Calculated properties

Calculations on the (100) Cs2MnF2Cl4 surface [I4/mmm] (film 10.3 angstroms in thickness) with HISS yield an ionisation energy of 8.05 eV.
Calculations on the (001) MgH2OCl2 surface [Pnma] (film 5.6 angstroms in thickness) with HSE12 yield an ionisation energy of 7.08 eV.
With r²SCAN+SOC, we obtain for a sheet of Pt4S3Se3Te2 [Cm] (1 layer) (remark: doubtful) an ionisation energy of 5.27 eV.
With r²SCAN+rVV10, we obtain for the (11-20) surface plane of CsAuF6 (cesium hexafluoroaurate(V)) [R-3m] (film 8.1 angstroms in thickness) an ionisation energy of 9.19 eV.
With optB88-vdW, we obtain for an ultrathin sheet of NbSeSI2 [P-1] (2-layer-thick film) an ionisation energy of 5.38 eV.
With rev-vdW-DF2, we obtain for the (100) GaAlSb2 surface [Pmn21] (film 4.3 angstroms in thickness) an ionisation energy of 5.38 eV.
With HSE06, we obtain for the (001) surface of Ca2SiO4 [C2/c] (14.9 Å film) an ionisation energy of 7.56 eV.
With HSE06, we obtain for neutral V(C) (site 1 of 3) in a sheet of CuB2C8N8 (copper(II) tetracyanidoborate) (19 atoms per supercell) (remark: doubtful) an ionisation energy of 9.21 eV.